Within r²SCAN, Sr2NiAl4Ge2 (I4/mmm) is found to have a modulus of rigidity (G) of 48.6 GPa, an elastic modulus (E) of 115 GPa, a ν of 0.18, a density ρ of 4.37 g/cm³, a bulk modulus −V(∂P/∂V) of 58.2 GPa and an elastic anisotropy (universal index) of 0.26. NiCrTiS4 (Imma) was studied in r²SCAN, where its modulus of rigidity (G) equals 44.3 GPa, its elastic modulus (E) equals 114 GPa, its ν equals 0.28, its density ρ equals 3.97 g/cm³, its bulk modulus −V(∂P/∂V) equals 86.1 GPa and its elastic anisotropy (universal index) equals 0.17. ErScS3 (Pnma) was studied in r²SCAN, where its modulus of rigidity (G) equals 39.4 GPa, its elastic modulus (E) equals 102 GPa, its ν equals 0.29, its density ρ equals 4.89 g/cm³, its bulk modulus −V(∂P/∂V) equals 79.2 GPa and its elastic anisotropy (universal index) equals 0.68. Within r²SCAN, Y6GaS5 (C2/m) is found to have a modulus of rigidity (G) of 56.0 GPa, an elastic modulus (E) of 138 GPa, a ν of 0.23, a density ρ of 4.80 g/cm³, a bulk modulus −V(∂P/∂V) of 87.0 GPa and an elastic anisotropy (universal index) of 0.86.